At the DFT-r2SCAN level, HgAg2GeS2Te2 in Fmm2 shows a volume of 28 Å³ per atom.
According to WC, NbZr4N4 in I4/m has a density of states within about 0.2 eV of the Fermi level of 0.354 states/eV per atom.
According to DFT-HSE06, Co2NiPd2Al5 in P-1 has a calculated band gap of 0.0 eV.
At the rev-vdW-DF2 level, Sn3Hf2S4Se6 in P3m1 (under biaxial strain of -1.5% in the (0001) plane) shows a volume of 24 Å³ per atom.